Calculated properties

r²SCAN+rVV10 predicts that VAs in P63/mmc has a largest atomic moment of 1.68 μB, a magnetisation of 0.00 T, a size of the spin polarisation at Fermi level of 0.00 % and a lead of parallel spins over the best other order of -92 meV per magnetic atom.
r²SCAN+rVV10 predicts that the (1 1 2) facet of tetragonal NbS in P4/nmm (remark: perhaps lowered by a distortion) has a surface energy of 0.7 J/m2.